Simulation summary

monoclinic hafnia in #14, silicon-for-hafnium substitution, charge-state-specific ground-state geometry by DD-r2SCAN (remark: not checked against measurements) => lowest principal value of the force dipole tensor at defect charge q = 0 (positive when it dilates the crystal) -18.0 eV, middle principal value of the elastic dipole tensor P$_{ij}$ at q = 0 (positive = expands the crystal) 4.0 eV, highest principal component of the elastic dipole tensor, P$_{max}$ (charge state 0, positive for expansion of the host) 6.3 eV
amorphous SiO$_2$ with an areal fluorine density of 4.1 atoms/nm², etch step (*O)2SiF2 + H(g) → (*O)SiHF2 + *O• (H• breaking the Si-O back bond, from the Si side), initial bond lengths of one Si at the site: Si–F 1.56, 1.58 Å and Si–O 1.60, 1.61 Å, 1.60 Å bond cleaved, 1.45 nm² cell by HSE06-D3(BJ)//r2SCAN+rVV10 with a ωB97M-V cluster correction (remark: not checked against measurements; one patch of a glass that a learned potential made; one site of one small amorphous model; the surface is metastable, as it has a lower form) => E$_{ads}$ of the reactant (negative if bound) 0.03 eV, E$_{rxn}$ (product minus isolated reactants) 1.97 eV
AlN (amorphous), reaction Al-N + H2 → Al-H + H-N of one molecule with one Al-N bond, minimum from a search over such bonds by r2SCAN on r2SCAN+rVV10 geometries (remark: barely checked against measurements; a learned potential made the glass; probably about 0.2 eV too low, to judge by coupled cluster on molecules; the search is unsure in glasses with a metal; the molecule may have easier ways to react) => barrier height ΔE‡ relative to the infinitely separated molecule and glass 0.85 eV
the reaction Ir(acac)(CO)2* + H* → Ir(CO)2* + Hacac* on Ir(211), Hacac: acetylacetone (enol), acac: acetylacetonate by rev-vdW-DF2 (remark: this method missed its lab check) => activation barrier with respect to the separately adsorbed reactants 1.92 eV
slab model of the monoclinic ZrO$_2$ ($\bar{1}$01) surface (P21/c, free-standing, 12 cation layers), bare surfaces by r2SCAN+rVV10 (remark: not checked against measurements) => surface energy (mean of both faces) 1.65 J/m^2, energy with respect to the bulk monoclinic (P21/c) phase 304.2 meV per cation, absolute value of the vacuum-level discontinuity across the film 0.00 eV
La$_2$O$_3$ (lanthana) in #164, A-type structure, in tension along [0001], other stresses relaxed by RPBE => true stress in tension at 12.5% strain 7.07 GPa, true stress in tension at 15% strain 6.20 GPa
a-InGaZnO$_4$, O atom (bonded to 1 In, 1 Ga and 2 Zn; 3.98 Å from the defect) at an O vacancy holding one H (charge +1; as H on metal; the missing O was bonded to 1 In, 2 Ga and 1 Zn; nearest metals Zn at 2.0 Å, Ga at 2.2 Å, In at 2.3 Å, Zn at 3.3 Å and Ga at 3.4 Å) by r2SCAN meta-GGA (remark: not checked against measurements; a learned potential made the glass; includes a lasting rearrangement of the glass; without the cell's charged background, about 0.2 eV higher per unit of positive charge; with the core hole its sign may differ) => O 1s binding energy shift in the initial-state approximation, relative to the O mean in the pristine film 0.57 eV, change in the atom's initial-state O 1s binding energy on introducing the defect 0.31 eV
(0001)-oriented wurtzite-type Al$_{0.67}$Sc$_{0.33}$N between Re(0001) electrodes at zero bias, 8 cation planes across the film, ordered cation sublattice with zigzag chains of the minority species, film's in-plane lattice imposed on hcp Re, abrupt interfaces and a single domain assumed by r2SCAN+rVV10 (remark: the same calculation in HSE06 missed its lab check) => n-type Schottky barrier with polarisation pointing away from the interface 1.21 eV, electron injection barrier at the electrode to which the polarization points 1.31 eV, φ$_{Bp}$ at the interface where P points from the electrode into the film 2.12 eV, φ$_{Bp}$ at the interface where P points from the film into the electrode 2.02 eV
bixbyite indium(III) oxide in #206, cadmium-for-indium substitution, charge-state-specific ground-state geometry by r2SCAN meta-GGA (remark: the supercell may bias an open shell's anisotropy; not checked against measurements) => lowest principal value of the force dipole tensor at defect charge q = 0 (positive when it dilates the crystal) 1.6 eV, middle principal value of the elastic dipole tensor P$_{ij}$ at q = 0 (positive = expands the crystal) 2.9 eV, highest principal component of the elastic dipole tensor, P$_{max}$ (charge state 0, positive for expansion of the host) 3.6 eV
adsorbed Ru atom on O-covered Ru(0001) (O coverage 11.8 nm⁻²), A = 1.02 nm² by rev-vdW-DF2 (remark: this method missed its lab check on clean surfaces) => formation energy relative to Ru(s) 2.04 eV, adsorption energy relative to that on the clean surface (positive = destabilized) 0.70 eV
w-GaN:Y with Y at 33.3% of cation sites, (0001) film, -1% epitaxial strain, one Ga$_{32}$Y$_{16}$N$_{48}$ SQS supercell, single-domain state by DFT-LDA (remark: not checked against measurements) => piezoelectric tensor element e33 1.71 C/m2, piezoelectric tensor element e31 -0.77 C/m2, piezoelectric tensor element e15 -0.48 C/m2, e$_{31}$,f -1.73 C/m2
initially unpassivated molybdenum (110) surface with chlorine adsorbed to an areal density of 10.7 atoms/nm², cell area 0.84 nm² by RPBE//r2SCAN+rVV10 (remark: r2SCAN+rVV10 missed its lab check on level shifts) => work function 5.07 eV, work function change relative to the unmodified surface 0.68 eV